First-principles data

With MACE-MPA-0 (machine-learned potential), we obtain for SrYPt<sub>2</sub>Ga<sub>2</sub> (space group P-3m1) an average volume per atom of 22.6 Å³ per atom.
Calculations on BeSe (space group P4/nmm) (+0.5% uniaxial strain along [100]) with DFT-LDA yield a strain energy of 0.144 meV per atom and a uniaxial tensile stress (negative in compression) of 0.639 GPa.
Calculations on Ti<sub>4</sub>CN<sub>3</sub> (space group Pmmm) with r²SCAN yield a formation energy of -1.75 eV per atom.
Calculations on VNiIrPt (space group Pmmm) with HISS (remark: doubtful; without LO-TO splitting) yield a highest Γ-point phonon frequency of 255 cm⁻¹.
Calculations on rhombohedral ordered In₀.₂₅Ga₀.₂₅Al₀.₅N (space group No. 166) (ε_biax = -1% in the (0001) plane) with r²SCAN yield an average volume per atom of 9.5 Å³ per atom.
Calculations on W<sub>5</sub>Pt (space group Cmmm) with MACE-MPA-0 (machine-learned potential) yield an average volume per atom of 15.8 Å³ per atom.
With HSE, we obtain for Hg<sub>2</sub>GaAl (space group C2/m) (on the lattice of Zn2GaAl) a lowest zone-center optical phonon frequency (negative if imaginary) of 60.65 cm⁻¹.
Calculations on La<sub>4</sub>Se<sub>3</sub>O (space group Pm-3m) with DFT-LDA yield an average volume per atom of 24.6 Å³ per atom.
With MGGAC, we obtain for MnPtCu<sub>2</sub> (space group I4/mmm) (+4.5% uniaxial strain along [110]) a density of states N(E) averaged over approximately E<sub>F</sub> ± 0.2 eV of 0.340 states/eV per atom, an average band velocity magnitude at E<sub>F</sub> of 7.272 10⁵ m/s, a spin polarisation near the Fermi level of -28.95 % and a maximum spin magnetic moment on a single atom of 4.105 Bohr magnetons.
With HSE, we obtain for zincblende MgSe (+2.25% biaxial strain in the (111) plane, other dimensions held) (remark: without LO-TO splitting) a highest Γ-point phonon frequency of 256 cm⁻¹.
With GGA-PBEsol, we obtain for MgZn<sub>2</sub>S<sub>3</sub> (space group Cmc2<sub>1</sub>) a lowest zone-center optical phonon frequency (negative if imaginary) of 70.41 cm⁻¹, a ⟨ε<sub>∞</sub>⟩ of 5.308 and a zero-frequency electronic refractive index (directional average) of 2.304.
Calculations on LiAsSe<sub>2</sub> (space group R3m) with PET-OMAD-S (machine-learned potential) yield a formation energy of -0.52 eV per atom.
With SOGGA11-X, we obtain for Sr<sub>2</sub>HfPtO<sub>6</sub> (space group C2/m) (-1.5% biaxial strain in the (001) plane) a theoretical lowest direct band-gap energy E<sub>dir</sub> of 5.948 eV.
Calculations on Zr<sub>3</sub>Au (space group P4/mmm) with OFR2 yield a density of states N(E) averaged over approximately E<sub>F</sub> ± 0.2 eV of 0.743 states/eV per atom and an average band velocity magnitude at E<sub>F</sub> of 2.891 10⁵ m/s.
Calculations on Sc<sub>6</sub>ZnHg<sub>2</sub>Al<sub>3</sub> (space group Cmmm) with PET-OMAD-S (machine-learned potential) yield an incompressibility of 76 GPa.
With evGW0@r2SCAN, we obtain for TiAs2O6F2 (space group P-3) a theoretical lowest direct band-gap energy E<sub>dir</sub> of 6.173 eV.